Computed values

Within r²SCAN+rVV10, calcium-doped wurtzite Zn0.67Mg0.33O (16.7% of cation sites) (stress-free, Zn24Mg16Ca8O48 SQS supercell, one configuration, monodomain) (remark: this method missed its lab check) is found to have a piezoelectric tensor component d33 of 37.3 pm/V, a piezoelectric tensor component d31 of -15.2 pm/V, a piezoelectric tensor component d15 of -10.2 pm/V and an effective piezoelectric coefficient d33,f of a clamped film along c of 13.74 pm/V.

Within r2SCAN meta-GGA, wurtzite ZnS with Mg on 16.7% of the cation sites (stress-free, one quasi-random Zn40Mg8S48 cell, single domain) (remark: not checked against measurements) is found to have a piezoelectric tensor component d33 of 2.9 pm/V, a piezoelectric tensor component d31 of -1.7 pm/V, a piezoelectric tensor component d15 of -4.8 pm/V and an effective piezoelectric coefficient d33,f of a clamped film along c of 1.81 pm/V.